Computed values

DFT (r2SCAN) run on Ga dangling bond (backed by two As and one O) with added OH near the interface of Al2O3 on Ga-terminated GaAs(001), 0.7 Å into the GaAs from interface 1, its upper cation-terminated (001) face against Al2O3 (remark: one site in one model; shallow levels aren't counted; a lower structure may be missing; the passivant also bonds to other atoms; its depth differs with its charge) finished: stable charge state across the GaAs band gap = 0.00 e
HSE06-D3(BJ)//r2SCAN+rVV10 run on Si(100)-(2×1), with one Cl on each dimer atom, etch step (*Si)2(*SiCl)SiCl + Cl(g) → Si-Cl-Si, with the radical bridging the two atoms whose bond has parted (Cl• breaking the Si-Si dimer bond; doped with As; As in place of a subsurface Si, two bonds from the site), 1.18 nm² cell (remark: for very heavy doping, and the dopant's effect is uncertain by about 0.1 eV; its electronic state is in doubt; its k-points omit Γ, so the gap may be too wide) finished: calculated thin-slab band gap including surface states after the reaction step and removal of any gaseous product = 0.16 eV, slab HOMO energy vs. vacuum after reaction, with any gas-phase product removed = -4.30 eV, lowest unoccupied orbital energy ε_LUMO of the slab relative to E_vac (post-step, any volatile product removed) = -4.13 eV
HSE06 on r2SCAN geometries run on amorphous InGaZnO_x (In/Ga/Zn molar ratio 3/2/1), O atom (bonded to 3 In and 1 Zn; 3.18 Å from the defect) at an O vacancy holding two H (charge 0; as two H on metals; the missing O was bonded to 1 In, 1 Ga and 1 Zn; nearest metals Ga at 1.8 Å, Zn at 1.9 Å, In at 2.2 Å, Ga at 3.2 Å and Ga at 3.5 Å) (remark: such values missed their lab check; a learned potential made the glass) finished: C_Q(¹⁷O) = 2.38 MHz
HSE06-D3(BJ)//r2SCAN+rVV10 run on GaAs(110):OH,H (one OH per top Ga, one H per top As), etch step *Ga + *OH + HCl(g) + H2O(g) → *Ga-Cl + H2O(g) + H2O(g) (HCl turning OH into H2O, with H2O as the proton's relay), 1.35 nm² supercell (remark: not checked against measurements; a better way to the gas may need less; the surface is metastable, as it has a lower form) finished: desorption energy of the two gaseous products together = 1.34 eV
hybrid DFT (HSE06) run on Ga dangling bond (backed by three As) after Cl addition, near the Al2O3/In0.5Ga0.5As(110) interface, depth 1.1 Å in In0.5Ga0.5As from interface 1, upper In0.5Ga0.5As(110)/Al2O3 interface (remark: one site in one model; the site was built around H, so may be tight; a lower structure may be missing; the passivant also bonds to other atoms; not checked against measurements) finished: energy required to remove the Cl atom to a free neutral atom at fixed defect charge 0 = 3.65 eV, energy released on binding a free Cl atom when E_F lies at the top of the In0.5Ga0.5As valence band = 2.63 eV, Cl removal energy referenced to the free atom at E_F = (E_c + E_v)/2 of In0.5Ga0.5As (positive if bound) = 2.89 eV, energy released on binding a free Cl atom with the Fermi level at the bottom of the In0.5Ga0.5As conduction band = 3.15 eV
DFT (r2SCAN) run on amorphous InGaZnO_x (In/Ga/Zn molar ratio 1/3/6), O atom (neighbours Ga at 1.82 Å (which has 4 O), Ga at 1.90 Å (3 O), Zn at 1.97 Å (4 O); 2.62 Å from the defect) at an O vacancy holding one H (charge +1; as H on metal; the missing O was bonded to 1 Ga and 2 Zn; nearest metals Zn at 1.8 Å, Ga at 1.8 Å, Ga at 2.8 Å, Zn at 2.9 Å and Zn at 3.4 Å) (remark: such values missed their lab check; a learned potential made the glass) finished: C_Q(¹⁷O) = 4.61 MHz, quadrupolar asymmetry parameter η_Q = 0.10
DFT (r2SCAN) run on bixbyite In2O3, C on the O site next to Ti on the In site, lowest formation energy configuration for each q (remark: the supercell may bias an open shell's anisotropy; not checked against measurements) finished: lowest principal value of the elastic dipole tensor for q = +2, E_F = E_VBM (positive = expansive) = -2.8 eV, elastic dipole P_mid (intermediate eigenvalue, positive for outward expansion of the crystal), charge +2, E_F = VBM = -0.5 eV, highest principal component of the elastic dipole tensor, P_max (charge state +2, Fermi level at the valence band maximum, positive for expansion of the host) = 5.0 eV
hybrid DFT (HSE06) run on tetragonal TiSrO3, Cd on the Ti site, charge -1, spin 1/2, about C1 symmetry, nucleus: Ti with 6 O at 1.87 to 2.05 Å, 2.02 Å from the atom with the most spin (remark: this charge is never the stable one; some of the distortion may be the host's own) finished: ⁴⁷Ti principal hyperfine coupling constant (smallest in magnitude) = 4.32 MHz, ⁴⁷Ti hyperfine matrix eigenvalue with the second-largest absolute value = 4.33 MHz, ⁴⁷Ti principal hyperfine coupling constant (largest in magnitude) = 4.87 MHz, core spin-polarisation contribution to the ⁴⁷Ti Fermi contact term = -1.55 MHz
DFT (r2SCAN) run on AlN, Na on the Al site, total spin moment of 3 μB in the +1 charge state and 2 μB in the 0 charge state (remark: the spin is unsure; such energies were too low in their lab check) finished: vertical emission energy for radiative electron capture at charge state +1 = 4.03 eV, vertical optical ionization energy, electron to the conduction band, initial charge state 0 = 4.88 eV, E_opt (vertical), hole photoionization to the valence band from charge +1 = 0.88 eV
PW6B95-D3(BJ)//ωB97X-D3(BJ) run on PtClF(CO)2 + HF → PtF2(CO)2 + HCl (gas-phase protonolysis) (remark: the same calculation in ωB97M-V missed its lab check on activation energies) finished: enthalpic barrier at 298 K from infinitely separated reactants along the singlet reaction path = 84.8 kJ mol⁻¹
r2SCAN-D4/SMD//B3LYP-D4 run on aqueous conversion of CH3C(O)OOH + Si(OH)3(Si(GeH3)(SiH3)2) into CH3COOH + Si(OH)3(OSi(GeH3)(SiH3)2), undissociated solutes at 1 mol L⁻¹ in pure water, no explicit solvent molecules (remark: checked against only a few measurements) finished: free energy of reaction ΔG_r (T = 25 °C) = -496.0 kJ mol⁻¹
DFT (r2SCAN) run on Ta segregated to the coincidence interface between Cu(111) and C-terminated 3C-SiC(-1-1-1), 0.72 nm² of interface per solute atom, surface cell ratio 13:9, relative rotation 13.9°, residual SiC strain -1.4% / -1.4% (remark: this method missed its lab check; an idealized interface, with no sites tried inside the SiC; includes a transfer of charge that parted faces wouldn't have) finished: solute-induced change in the work of separation per solute atom in the Rice-Wang model, solute on the SiC side after fracture (negative = embrittling) = -0.78 eV, change in work of separation per unit area, solute on the SiC fracture surface = -0.17 J m-2
DFT (r2SCAN) run on dimerized Si0.5Ge0.5(100) (2×1) precovered with one H per dimer atom and loaded with an additional 4.9 HF per nm², recoil ejection of GeH2SiF3 from the surface, center-of-mass impulse on GeH2SiF3 along the outward normal, with its Ge atom 1.66 Å below the highest atom and 1 Ge-Si bond to the substrate, cell area 1.22 nm², T = 0 K (remark: not checked against measurements) finished: unrelaxed binding energy of GeH2SiF3 (cost of removal as a neutral unit, all atoms fixed) = 2.81 eV
ωB97M-V/C-PCM//B3LYP-D4 run on germanium-silicon bond oxidation by an aqueous etchant of H2O2 plus HF in the GeH3-SiH3 cluster used to model SiGe, 3 more H2O in the explicit shell, preassociated etchant at 1 mol/L, alternative to the lowest route, oxidation in one elementary step (remark: this method missed its lab check; ωB97M-V's barriers for Ge and SiGe are far above those from measured etch rates) finished: activation free energy at 25 °C (largest rise from the reactants or any earlier minimum) = 143.0 kJ mol⁻¹
RPBE at r2SCAN's lattice run on 4H-SiC, P on the C site next to P on the Si site, 4H polytype, charge 0, Cs symmetry, local vibrational mode: the 2nd highest of 3, mostly of atoms other than the defect's P, in a phonon gap (remark: its lab check passed, but had no case like this) finished: wave number within the harmonic approximation = 711 cm⁻¹
DFT (r2SCAN) run on amorphous Ga-Zn oxide (Ga:Zn = 5:1), Ga atom (with a share of the trapped electrons; neighbours O at 1.86, 1.94 and 1.94 Å; nearest metal Ga at 2.54 Å; 4.01 Å from the defect) at interstitial H (charge -1; as a hydroxyl; nearest metals Ga at 2.3 Å, Ga at 2.3 Å, Zn at 3.0 Å, Ga at 3.0 Å and Ga at 3.1 Å) (remark: not checked against measurements; a learned potential made the glass; the structure isn't a minimum in HSE06; metals trap two of the electrons; without the cell's charged background, about 0.2 eV higher per unit of positive charge; with the core hole its sign may differ) finished: initial-state Ga 1s core-level binding energy shift relative to the Ga average in the defect-free film = 0.12 eV, change in the atom's initial-state Ga 1s binding energy on introducing the defect = 0.31 eV
DFT (r2SCAN) run on cubic BeCu in Pm-3m, cubic, cleavage along the (110) plane, cleaved between atomic layers 1.89 Å apart, each surface terminated by both Cu and Be finished: energy per unit area to pull the two half-crystals rigidly apart by 1.4 Å = 3.048 J m-2, energy per unit area to pull the two half-crystals rigidly apart by 1.9 Å = 3.558 J m-2, energy per unit area to pull the two half-crystals rigidly apart by 2.6 Å = 3.783 J m-2, energy per unit area to pull the two half-crystals rigidly apart by 3.6 Å = 3.880 J m-2, energy per unit area to pull the two halves far apart without relaxation = 3.911 J m-2
harmonic transition-state theory on r2SCAN+rVV10//rev-vdW-DF2 run on reaction Al(C2H5)* + H* → Al* + C2H6* on Al/Cu-terminated η2-CuAl(001) (axes b < c < a) (remark: the same calculation in rev-vdW-DF2 missed its lab check on barriers; a lower minimum lies just before the saddle) finished: log10(k_f/s⁻¹) at 200 °C, per site at unit coverages = 0.6, log10(k_f/s⁻¹) at 300 °C, per site at unit coverages = 2.7, log10(k_f/s⁻¹) at 400 °C, per site at unit coverages = 4.2
r2SCAN+rVV10 run on hydroxylated h-La2O3(0001) with 10.0 OH nm⁻², Hf atom (in C7H12HfNO; bonded to O, N and 5 C, and to 3 O of the surface) of the adsorbed product of the step O-Hf(C5H5)(NMe2)2* + H2O → O-Hf(C5H5)(NMe2)(OH)* + HNMe2 (earlier: HfCp(NMe2)3 binds at O-H and loses NMe2 as HNMe2), adsorbate coverage of 0.83 per nm² (remark: one of several forms of this termination; the surface is metastable, as it has a lower form; the product may have lower forms) finished: Hf-O bond distance = 2.12 Å, Hf-N bond distance = 2.22 Å, min. Hf-C bond distance = 2.61 Å, distance from Hf to its farthest bonded C neighbor = 2.68 Å, shortest adsorbate–surface Hf–O distance = 2.01 Å, longest Hf–O bond length to the surface = 2.29 Å
RPBE//rev-vdW-DF2 run on surface reaction MoOCl3_ads → MoCl3_ads + O_ads on Mo(110) with 7.1 × 10¹⁴ cm⁻² of preadsorbed CH3, supercell area of 1.12 nm² (remark: the layer rearranges into a higher form than its reference, and a lower one may exist; the saddle has no imaginary mode on a rigid slab; further bonds break past the saddle) finished: transition-state energy relative to the adsorbed reactant = 0.50 eV
hybrid DFT (HSE06) run on In3AlAs4 in P-43m, Mn on In's site, an ordered alloy finished: shortest Mn–As separation, defect charge 0 = 2.52 Å, manganese displacement from the lattice site in the 0 charge state = 0.01 Å, shortest Mn–As separation, defect charge -1 = 2.54 Å, manganese displacement from the lattice site in the -1 charge state = 0.01 Å
RPBE//rev-vdW-DF2 run on atomic C adlayer on Rh(100), supercell area of 1.16 nm² (remark: the surface itself rearranges) finished: E_f per adsorbate at 15.5 nm⁻² (average, referenced to CH4(g) and H2(g)) = 1.82 eV
rev-vdW-DF2 run on Ta(CO)2 adsorbed on the N-terminated (10-11) surface of ε-TaN (remark: this method missed its lab check) finished: ΔE_f [Ta(s), CH4(g), H2O(g), H2(g) reference] = 1.26 eV
r2SCAN+rVV10//rev-vdW-DF2 run on Co(CH2CHCH2)(CO)3* → Co(CH2CHCH)(CO)3* + H* step on CoSi2(111) with Si termination and 8.1 H per nm² preadsorbed, supercell area of 1.49 nm² (remark: the same calculation in rev-vdW-DF2 missed its lab check on clean surfaces' barriers; the layer has a lower arrangement that the search missed; the barrier may be far too high, as the path may not begin at the reactant's lowest pose; it binds differently on the clean surface) finished: transition-state destabilization relative to the clean surface, both energies referenced to the gas (positive = less stable) = 0.52 eV
DFT (r2SCAN) run on an O vacancy with added 2 H near the interface of Si4O5N2 on Si(001), 0.6 Å into the amorphous Si4O5N2 from interface 1 (remark: one site in one model; not checked against measurements) finished: binding energy (positive if bound) relative to 2 separate atoms of interstitial H 4.3 Å into the amorphous Si4O5N2 (Fermi level at the VBM of Si) = 3.62 eV, binding energy (positive if bound) relative to 2 separate atoms of interstitial H 4.3 Å into the amorphous Si4O5N2 (Fermi level at mid-gap of Si) = 4.20 eV, binding energy (positive if bound) relative to 2 separate atoms of interstitial H 4.3 Å into the amorphous Si4O5N2 (Fermi level at the CBM of Si) = 3.44 eV
PBE0-D3(BJ) on r2SCAN+rVV10 geometries run on amorphous GeS2, reaction Ge-S + HBr → Ge-Br + H-S of one molecule with one Ge-S bond, at one 2.21 Å bond picked as typical, with the attacked Ge bonded to 4 S, and the leaving S to 2 Ge at an angle of 98° to the bond (remark: a learned potential made the glass; leaves out any barrier to the bond's final parting) finished: calculated supercell bandgap at the Γ point in the transition state = 2.79 eV
DFT (PBEsol) run on individual Sn adatom at the Ru(0001) B-step with triangular microfacets finished: energy at the lower step edge relative to the terrace = -0.755 eV
LAK on r2SCAN geometries run on amorphous InGaZnO_x (In/Ga/Zn molar ratio 4/1/1), O atom (bonded to 4 In; 2.98 Å from the defect) at an O vacancy (charge 0; the missing O was bonded to 4 In; nearest metals In at 1.8 Å, In at 2.0 Å, In at 2.4 Å, In at 2.7 Å and In at 3.6 Å) (remark: such values missed their lab check; a learned potential made the glass; it may ionize in a larger cell) finished: C_Q(¹⁷O) = -1.76 MHz
transition-state theory on r2SCAN+rVV10 run on isolated Pt adatom on Ag(111) under 1.5% biaxial compressive strain (remark: not checked against measurements; only a scale, as the barrier is under 3 kT) finished: hopping rate per path in the easiest direction at 25 °C = 3.3e+11 s⁻¹, hopping rate per path in the easiest direction at 100 °C = 4.6e+11 s⁻¹, hopping rate per path in the easiest direction at 250 °C = 6.8e+11 s⁻¹, hopping rate per path in the easiest direction at 400 °C = 8.5e+11 s⁻¹
rev-vdW-DF2 run on splitting of an AlF adsorbate into aluminum and fluorine adatoms on the NiAl(100) face terminated by its aluminum layer (remark: this method missed its lab check) finished: transition-state energy relative to the adsorbed reactant = 0.57 eV, transition-state energy relative to the gas-phase reactant = -1.87 eV
PBEsol on HSE06 geometries run on monoclinic ZrO2, Si on the Zr site next to Ti on the Zr site, charge +1, spin 1/2, about C1 symmetry, nucleus: Ti with 6 O at 1.81 to 2.29 Å, part of the defect, 4.85 Å from the atom with the most spin (remark: a lower, rearranged state exists) finished: site spin magnetisation (Voronoi-cell integration) = 0.000 electrons
r2SCAN on r2SCAN+rVV10 geometries run on α-cristobalite SiO2 (101) with silanol number α_OH = 4.9 nm⁻² (single silanols), I atom (in H2IO3Si; bonded to Si; accepting an H bond from O) of the adsorbed product of the step O-SiH2I* + O3 → O-SiHI(OOOH)* (earlier: SiH2I2 binds at O-H and loses I as HI), adsorbate coverage of 0.61 per nm² (remark: the product may have lower forms) finished: Bader charge on I in the ground state = -0.58 e, Bader charge on core-ionised I, counting the hole's positive charge = 0.14 e, change in adsorbate Bader electron population from the ground state to the core-hole state (overestimates electron transfer) = 0.11